With HSE06, we obtain for KSc(SO$_{4}$)$_{2}$ [P$\bar{3}$m1] a theoretical least direct gap of 6.24 eV, a density of 2.45 g/cm³ and an energy above competing phases of 10 meV/atom. Experiment gives KSc(SO4)2 (monoclinic, KFe(SO4)2 type, C2/m) a density of 2.49 g/cm³ (directly measured density).
With PBE0, we obtain for SrTiF$_{6}$ [R3] a theoretical least direct gap of 8.12 eV, a density of 3.12 g/cm³ and an energy above competing phases of 84 meV/atom.
With HSE06, we obtain for 1T-ZrS$_{2}$ a theoretical least direct gap of 2.38 eV.
Calculations on Ag$_{2}$MgHfO$_{4}$ [C2/c] with PBE yield a theoretical least direct gap of 1.98 eV.
With HSE06, we obtain for AgHgTeI [Pmma] a theoretical least direct gap of 2.29 eV.
Calculations on BaC$_{2}$O$_{5}$ [P2/c] with HSE06 yield a theoretical least direct gap of 6.69 eV.
With HSE06, we obtain for Cs2AgBiI6 [I4/m] a theoretical least direct gap of 2.62 eV.
With HSE06, we obtain for Cu$_{6}$ZrWS$_{8}$ [F$\bar{4}$3m] a theoretical least direct gap of 2.37 eV.
With HSE06, we obtain for Na2LaBiTe4 [C2] a theoretical least direct gap of 1.39 eV.
Calculations on LiCuSc$_{2}$S$_{4}$ [C2/m] with r2SCAN yield a theoretical least direct gap of 1.12 eV.
Calculations on HfW$_{3}$O$_{8}$ [P3m1] with r2SCAN yield a theoretical least direct gap of 1.32 eV.
Calculations on LaAsO$_{4}$ [I4$_{1}$/amd] with r2SCAN yield a theoretical least direct gap of 4.87 eV.